r²SCAN run on W2ErTbN6 (C2/c) finished: energy separation ΔE to the next valence band = 0.13 eV
r²SCAN run on Mg5Pd2Sn2 (Cmce) finished: imaginary part of the interband dielectric function at 3 eV = 9.6, imaginary part of the interband dielectric function at 5 eV = 3.5
r²SCAN+U run on Os2NiSr3O9 (P-3m1) finished: principal EFG component V_zz at the Ni site = 0.00 ×10²¹ V/m²
r²SCAN run on RuInCa2O6 (P2_1/c) finished: 46 component of the elastic stiffness tensor in Voigt notation = 2.2 GPa
r²SCAN run on HfZr3Sb2P2 (P3m1) finished: compression modulus = 122 GPa
r²SCAN run on GaLiCl3 (Pnma) finished: hydrostatic pressure coefficient of the energy gap = 10.6 meV/GPa, calculated volume deformation potential of the band gap a_V = -0.22 eV, calculated a_V (lowest direct gap) = -0.80 eV, B = 20.8 GPa
r²SCAN run on Au5Ge2Sb2 (C2/m) finished: principal EFG component V_zz at the Ge site = 3.77 ×10²¹ V/m², EFG asymmetry (Ge) = 0.90, Ge quadrupolar coupling magnitude = 17.9 MHz, Ge NQR frequency ν_NQR (highest line) = 2.77 MHz, principal EFG component V_zz at the Sb site = 9.48 ×10²¹ V/m², EFG asymmetry (Sb) = 0.46
r²SCAN+rVV10 run on ReTl2Br6 (P-1) finished: electron effective mass along [01−1] = 0.73 mₑ, electron m* at 10° relative to [111] = 12 mₑ, CB effective mass m_e* at 16° from the a* direction = 41 mₑ